Computed values

dolomite-type SrSn(BO₃)₂(101̄7) surface; r²SCAN; surface energy 1.0 J m⁻²
CaZn₇(O₂)₈ (space group R3̄, rhombohedral); r2SCANh; magnetic moment per atom 0.0 μB per atom
Pd₂₁Ge₈ (space group I4₁/a, tetragonal); RPBE; O adsorption energy (RPBE) 1.18 eV; RPBE-calculated adsorption energy E_ads for CO -1.27 eV
Ag₃BiCl₆ (space group R3̄, rhombohedral); optB86b-vdW; magnetic moment per atom 0.0 μB per atom
TlSbTe₂ (space group R3̄m, rhombohedral); r²SCAN; D_calc 7.05 g/cc; E_compound − E_competing phases -22 meV/atom; cohesive energy of the solid 2.54 eV/atom; vs experiment: density 7.26 g/cm³
AcZnGa3 (space group I4mm); r2SCAN+rVV10; magnetic moment per atom 0.0 μB per atom
Cu2ZnSnSe2S2 (space group Fmm2), (001) surface; r2SCAN+rVV10 (remark: may be polar); surface energy 1.0 J m⁻²
MnSi₂(102) surface (space group P4/mmm, tetragonal); r²SCAN; surface energy 1.8 J m⁻²